Calculated properties

When B substituting for Si in MgSiO3 post-perovskite (Cmcm) (1 in 12) is calculated with BEEF-vdW (remark: doubtful: it includes the strain energy of another functional's geometry), the ΔE_sub is 4.51 eV.
We ran PBEsol+D3(BJ) on Ga substituting for Ge in CaGeO3 perovskite (Pnma) (1 in 8) (remark: doubtful: it includes the strain energy of another functional's geometry) and found that its ΔE_sub is 1.12 eV.
We ran LDA on As substituting for Sb (site 3 of 3) in Ga3PSb2 (Pmm2) (1 in 8) (remark: doubtful: it includes the strain energy of another functional's geometry) and found that its ΔE_sub is -0.26 eV.
When Ag substituting for Ru in YRu2Ga2C (P4/mmm) (1 in 8) is calculated with HSE06, the ΔE_sub is 3.23 eV.
When the Sn_In defect (next to 4 N) in In₃AlN₃P (P3m1) (1-in-12 replacement) is calculated with r2SCAN, the ΔE_sub is 1.06 eV.
When the Pb_In defect in Hf₃InN (Cmcm) (1-in-6 replacement) is calculated with AM05 (remark: doubtful: it includes the strain energy of another functional's geometry), the ΔE_sub is 0.48 eV.
When the C_O defect in Ba₂PtInO₆ (Fm-3m) (1-in-24 replacement) is calculated with MACE-MPA-0 (machine-learned potential), the ΔE_sub is 5.04 eV.
We ran HSE06 on the Se_As defect (site 1 of 2) in In₂Al₂PAs₃ (Amm2) (1-in-12 replacement) (remark: doubtful: it includes the strain energy of another functional's geometry) and found that its ΔE_sub is 0.68 eV.
We ran r2SCAN on the Au_Ru defect in RuIr₂Cu₂Al₄ (C2) (1-in-4 replacement) and found that its ΔE_sub is 0.19 eV.
When the Be_Mg defect (4-fold site) in Mg₃BN₃ (P4/mmm) (1-in-12 replacement) is calculated with HSE06 (remark: doubtful: it includes the strain energy of another functional's geometry), the ΔE_sub is 0.77 eV.
We ran PBEsol on the Cd_In defect in YTl₂InBr₆ (R3) (1-in-4 replacement) and found that its ΔE_sub is 1.00 eV.
We ran LDA on the Bi_Mn defect (site 1 of 2) in Cs₂Mn₃Se₄ (Ibam) (1-in-12 replacement) (remark: not the ground state; doubtful: it includes the strain energy of another functional's geometry) and found that its ΔE_sub is 1.05 eV.
When the Pd_Cu defect in BaCuSi (P-6m2) (1-in-12 replacement) is calculated with optB88-vdW (remark: doubtful: it includes the strain energy of another functional's geometry), the ΔE_sub is -0.83 eV.
We ran HSE06 on the F_O defect in MgLa₂YO (P4/mmm) (1-in-6 replacement) and found that its ΔE_sub is 0.93 eV.
We ran GAM on the P_As defect (site 1 of 3) in Ba₂AuCu₃As₄ (C222) (1-in-12 replacement) (remark: doubtful: it includes the strain energy of another functional's geometry) and found that its ΔE_sub is 0.28 eV.
We ran HSE06 on In substituting for Nb (6-fold site) in Nb3B2 (P4/mbm) (1 in 18) and found that its ΔE_sub is 4.42 eV.